Computed values

compound & symmetry & theory & result \\
\hline
PdAu6 & R-3m & MS-PBEl & density of states within about 0.2 eV of the Fermi energy 0.307 states/eV per atom \\
Cu1 Pt1 W1 & I4mm & vdW-DF-cx & mean atomic volume 14 Å³/atom \\